Computed values

GGA-PBEsol gives CsSnBrCl2 (P4/mmm) (remark: doubtful: the gap is so narrow that the bands may be inverted) a hole conductivity effective mass (directional harmonic mean) of 0.041 m_e.

r²SCAN+D3(BJ) gives a sheet of InGaSSe (two layers, turned 180°, Se over a hollow) (remark: doubtful) an ionisation energy of 5.96 eV.

PBE0@PBE gives a 2D form of Ge2Sb2S5 (two layers, turned 180°, S over a deeper S) a conduction band minimum below the vacuum level of 4.53 eV.

r²SCAN+rVV10 predicts that a sheet of InSe has a conduction band minimum below the vacuum level of 4.22 eV.

PBE+D3(BJ) predicts that a sheet of WS2 (two layers, turned 180°, S over S) has a conduction band minimum below the vacuum level of 3.84 eV.

GGA-PBEsol gives LiTaS3 (lithium tantalum sulfide) (#161) a hole conductivity effective mass (directional harmonic mean) of 0.554 m_e.

LDA predicts that a 2D form of InS (indium sulfide) has a conduction band minimum below the vacuum level of 4.86 eV.

GGA-PBEsol gives GaAlPAs (#115) (4 + 4 superlattice) a ρ_calc of 3.912 g cm⁻³, an avg. NN distance rNN of 2.394 Å, a cell parameter a of 3.933 Å, a unit-cell edge length c of 22.24 Å, an average distance between Ga and its 4 nearest neighbours of 2.405 Å and an average distance between Al and its 4 nearest neighbours of 2.412 Å.

GGA-PBE gives TaSb2 (C2/m) a DOS within ~0.4 eV of EF of 0.201 states/eV per atom.

PBE+D3(BJ) predicts that a 2D form of MoSTe (two layers, turned 180°, S over Te) (remark: doubtful) has a WF of 3.29 eV.

LDA gives MoWAl2N4 (molybdenum tungsten aluminum nitride) (#156) (1 + 1 superlattice) a volume of 10.9 Å³ per atom.

B3PW91 predicts that CuAu-ordered GaSb0.5As0.5 (1 + 1 superlattice) has a calculated energy band gap of 0.90 eV. Measurements on GaSb0.5As0.5 (alloy, F-43m) find a band gap of 0.81 eV.

PBE0@PBE gives a sheet of HfSe2 (two layers, turned 180°, Se over Hf) a calculated smallest valence-to-conduction band gap at the same k-point of 3.029 eV.

MACE-MPA-0 (machine-learned potential) predicts that a 2D form of Tl2O (thallium oxide) (two layers, parallel, Tl over O) has an interlayer binding energy of the bilayer of 0.053 J/m^2.

GGA-PBEsol predicts that AlIn2As2Sb (#156) has a ΔEf of -0.18 eV/atom.

GGA-PBEsol gives Mg2Ca2As2IBr (#25) (1 + 1 superlattice) an average distance between Br and its 4 nearest neighbours of 2.869 Å.